- MoO2Cl2* → MoO2Cl* + Cl* on Mo(321): optB88-vdW//rev-vdW-DF2 (remark: this method puts whole depositions too far uphill) reaction energy E_rxn, non-interacting separate adsorbates -0.68 eV
- a-MgAl2O4, reaction Mg-O + H2O → Mg-OH + H-O of one molecule with one Mg-O bond, at one 2.14 Å bond picked for a low product, with the attacked Mg bonded to 5 O, and the leaving O to 2 Al and 2 Mg at angles of 106°, 116° and 130° to the bond: rev-vdW-DF2 on r²SCAN+rVV10 geometries (remark: the same calculation in r2SCAN+rVV10 missed its lab check on reaction energies; a learned potential made the glass; other bonds change too; the search is unsure in glasses with a metal; includes a lasting rearrangement of the glass) ΔrE relative to the infinitely separated molecule and glass, negative if exoergic -0.88 eV
- the reaction OH* → H* + O* on Rh(111) precovered with 11.9 O per nm², 1.01 nm² cell: RPBE//rev-vdW-DF2 (remark: not checked against measurements) reaction energy E_rxn, non-interacting separate adsorbates 0.64 eV
- Pt(CH2CHCH2)2* → Pt(CH2CHCH2)* + CH2CHCH2* step on the Si-terminated PtSi(011) surface, indexed with b < a < c: rev-vdW-DF2 (remark: this method puts whole depositions too far uphill) reaction energy E_rxn, non-interacting separate adsorbates -0.12 eV